Computed values

SG4 gives tetragonal Zn3AgCu2 (P4/mmm) a ΔHf of -0.09 eV atom⁻¹.

PBEsol predicts that fergusonite LuNbO4 (C2/c) has a ΔHf of -3.20 eV atom⁻¹.

r2SCAN gives orthorhombic ordered CoGa0.25Al0.75 (Pmmm) a ΔHf of -0.45 eV atom⁻¹.

rSCAN predicts that orthorhombic ordered KIn0.5Ga0.5H2 (Amm2) has a ΔHf of -0.26 eV atom⁻¹.

AM05 gives tetragonal FrCs4HBr4 (I4/m) (remark: doubtful: it includes the strain energy of another functional's geometry) a ΔHf of -1.45 eV atom⁻¹.

r²SCAN+rVV10 gives trigonal GeGaAsTe (P3m1) (remark: doubtful: it includes the strain energy of another functional's geometry) a ΔHf of -0.18 eV atom⁻¹.

LDA gives rhombohedral BiAlSb2S6 (R3m) a ΔHf of -0.66 eV atom⁻¹.

SG4 predicts that Cd7S3SeTe3 (R3m) (remark: doubtful: it includes the strain energy of another functional's geometry) has a ΔHf of -0.42 eV atom⁻¹.